{"compound": "SnY4Ge3", "space_group": "Cm, #8", "method": "DFT-r2SCAN", "average distance d_avg from Sn to the 9 nearest atoms [Å]": 3.036, "average distance d_avg from Ge to the 9 nearest atoms [Å]": 3.016}